crystal  system  method  remark  mean harmonic wavenumber weighted by IR intensity [cm^-1]
a-SiO2 surface at a coverage of 4.1 OH/nm²  band of the rock of CH3 bonded to N (the lower in wavenumber of 2 such; 3 modes per cell) at the reacting site after the step O-H* + Hf(NEtMe)4 → O-Hf(NEtMe)3* + HNEtMe, 1.5 nm² per periodic cell  rev-vdW-DF2  such values missed their lab check in r2SCAN+rVV10; one small patch, and a learned potential made the glass; the product may have lower forms  1077